{"formula": "NiCo2S4", "sg": "Fd-3m", "xc": "SCAN", "calculated band gap [eV]": 0.00, "observed": "band gap = 0 eV (spinel, metallic, no gap)"}